DFT results

Compound & Symmetry & Functional & Result \\
\hline
Br2S2Th & P-1 & r2SCAN+rVV10 & hole effective mass at 13° from [1−11] 2.3 m_e; hole effective mass at 19° from [11−1] 6.8 m_e; hole effective mass at 10° from [1−1−1] 14 m_e \\
N6NpSr3Th2 & C2/m & r2SCAN meta-GGA & hole effective mass along a 1.3 m_e; m_h* along b 1.6 m_e; effective mass of holes along c* 10 m_e \\
Cu4KO12P3 & P-1 & r2SCAN meta-GGA & hole eff. mass (21° from ab-plane normal) 16 m_e; valence-band hole effective mass at an angle of 22° to a 25 m_e; hole effective mass at 15° from [1−11] 37 m_e \\
Mn6O7F5 & Cm & r2SCAN+U & m_h* (3° from c) 6.4 m_e; m_h* along b 20 m_e; hole effective mass at 3° from the normal to the bc plane 28 m_e \\
Ba6NP2 & P21/c & r2SCAN+rVV10 & m_h* along b 1.0 m_e; valence-band hole effective mass at an angle of 2° to a 2.3 m_e; hole eff. mass (2° from ab-plane normal) 8.3 m_e \\
BaCuLaS3 & Pnma & r2SCAN meta-GGA & m_h* along b 1.6 m_e; hole effective mass along a 2.1 m_e; hole eff. mass (c direction) 10 m_e \\
CuO12Ru2Sr6 & C2/m & r2SCAN meta-GGA & m_h* along b 1.8 m_e; hole effective mass along a 6.9 m_e \\
B6Ba2O12Sr & R-3c & r2SCAN meta-GGA & effective hole mass parallel to the ab plane 2.0 m_e \\
Li3Zn2SbO6 & C2/m & r2SCAN meta-GGA & m_h* along b 2.0 m_e; hole effective mass at 8° from [101] 2.4 m_e; hole effective mass at 7° from [10−1] 4.1 m_e \\
Ca2Na3NbO6 & Fddd & r2SCAN meta-GGA & hole eff. mass (c direction) 2.9 m_e; hole effective mass along a 3.8 m_e; m_h* along b 12 m_e \\
As3K3Na2Sn & Cmce & r2SCAN+rVV10 & hole effective mass along a 1.4 m_e; m_h* along b 1.9 m_e; hole eff. mass (c direction) 5.6 m_e \\
PuHBr4 & P-1 & r2SCAN+rVV10 & effective hole mass along a direction 7 degrees from the crystallographic b axis 48 m_e \\
Cl2PRb5Se4 & Amm2 & r2SCAN+rVV10 & m_h* along b 1.3 m_e; hole eff. mass (c direction) 2.1 m_e \\
AmBO5Si & P31 & r2SCAN meta-GGA & hole eff. mass (c direction) 22 m_e \\
V4O5F7 & P1 & r2SCAN+U & [110] hole mass 3.2 m_e \\
FN3Pa2 & C2/m & r2SCAN meta-GGA & m_h* along b 0.97 m_e; hole effective mass at 12° from [101] 1.9 m_e; hole effective mass at 23° from [10−1] 2.9 m_e \\
AgBaLaS3 & Pnma & r2SCAN+rVV10 & hole eff. mass (c direction) 0.76 m_e; m_h* along b 1.4 m_e; hole effective mass along a 2.0 m_e \\
AgC2NaO6 & R-3 & r2SCAN meta-GGA & effective hole mass parallel to the ab plane 2.8 m_e \\
BaO3Sn2 & Cmcm & r2SCAN meta-GGA & hole eff. mass (c direction) 0.29 m_e; hole effective mass along a 0.37 m_e; m_h* along b 0.84 m_e \\
CuInMgTe3 & Cm & r2SCAN+rVV10 & m_h* along b 0.23 m_e; m_h* (3° from c) 0.97 m_e; hole effective mass at 3° from the normal to the bc plane 13 m_e \\
Ag9AlS6 & P1 & r2SCAN meta-GGA & hole eff. mass (8° from ab-plane normal) 1.2 m_e; hole effective mass at 3° from [1−10] 1.5 m_e; hole effective mass at 9° from [110] 2.2 m_e \\
C5H4CuNS & C2/c & r2SCAN+rVV10 & hole effective mass at 5° from [10−1] 2.7 m_e; m_h* along b 4.1 m_e; hole eff. mass (24° from ab-plane normal) 4.2 m_e \\
Rb2NaI3 & Immm & r2SCAN+rVV10 & hole effective mass along a 1.2 m_e; m_h* along b 3.7 m_e; hole eff. mass (c direction) 4.5 m_e \\
MoSe2Te4W2 & P3m1 & r2SCAN+rVV10 & effective hole mass parallel to the ab plane 0.52 m_e \\
K2TeO2F4 & I4/m & r2SCAN meta-GGA & effective hole mass parallel to the ab plane 8.2 m_e \\
F7Li2Pa & C2/c & r2SCAN meta-GGA & hole effective mass perpendicular to the bc plane 12 m_e; m_h* along b 18 m_e; hole eff. mass (c direction) 26 m_e \\
Cl6CrCs2Pb & I4/m & r2SCAN+U+rVV10 & effective hole mass parallel to the ab plane 4.3 m_e; hole eff. mass (c direction) 2.1 m_e \\
Rb2NaCaCl5 & Cmcm & r2SCAN+rVV10 & hole eff. mass (c direction) 0.98 m_e; hole effective mass along a 2.0 m_e; m_h* along b 21 m_e \\
AlH5Rb2 & P4/mmm & r2SCAN meta-GGA & effective hole mass parallel to the ab plane 1.0 m_e; hole eff. mass (c direction) 1.5 m_e \\
Br6InRb & P1 & r2SCAN+rVV10 & hole effective mass at 22° from the normal to the bc plane 1.3 m_e; m_h* (11° from c) 4.3 m_e; effective mass of holes at 5° to the ac-plane normal 15 m_e \\
Br8Mn3Sn & R-3m & r2SCAN+U+rVV10 & effective hole mass parallel to the ab plane 1.4 m_e; hole eff. mass (c direction) 7.4 m_e \\
Hf2S6Ti & C2/m & r2SCAN+rVV10 & [10−1] hole mass 0.30 m_e; hole effective mass at 25° from [101] 2.3 m_e; m_h* along b 2.3 m_e \\